LiCa2NiN2 (Pmmm) | DFT (r2SCAN) | incompressibility 88 GPa
B2PS (P-3m1) | DFT (r2SCAN) | incompressibility 56 GPa
ZrMo6S8 (P1) | DFT (r2SCAN) | incompressibility 96 GPa
Hf4InGaC2 (Pmma) | DFT (r2SCAN) | incompressibility 143 GPa
NiSiO3 (R-3) | r2SCAN+U | incompressibility 241 GPa
Pd4Cu2AgH3 (I4mm) | r2SCAN+rVV10 | incompressibility 167 GPa
La4Ag3AuTe8 (P1) | DFT (r2SCAN) | incompressibility 43 GPa
chalcopyrite BeSnN2 | r2SCAN+rVV10 | incompressibility 172 GPa